- NbCr2P (Cmcm): r²SCAN unscreened Drude plasma energy 2.27 eV, lowest of the three principal unscreened plasma energies 1.86 eV, lowest plasmon frequency 21.18 eV, opaque-surface solar absorptance α_sol 42 %, T_vis of a 10 nm film 20 %, spectral width of the hyperbolic regime 0.00 eV
- Ta5Rh (C2/m): r²SCAN unscreened Drude plasma energy 5.51 eV, lowest of the three principal unscreened plasma energies 4.81 eV, lowest plasmon frequency 22.47 eV, plasmonic FOM (−Re ε/Im ε) at 633 nm 0.29, opaque-surface solar absorptance α_sol 34 %, T_vis of a 10 nm film 17 %
- WPd6Cu (P4/mmm): r²SCAN unscreened Drude plasma energy 3.36 eV, lowest of the three principal unscreened plasma energies 3.08 eV, lowest plasmon frequency 22.11 eV, plasmonic FOM (−Re ε/Im ε) at 633 nm 0.16, opaque-surface solar absorptance α_sol 33 %, T_vis of a 10 nm film 10 %
- CrMn2Fe (P4/mmm): r²SCAN unscreened Drude plasma energy 3.52 eV, lowest of the three principal unscreened plasma energies 3.08 eV, lowest plasmon frequency 11.39 eV, opaque-surface solar absorptance α_sol 47 %, T_vis of a 10 nm film 17 %, spectral width of the hyperbolic regime 0.00 eV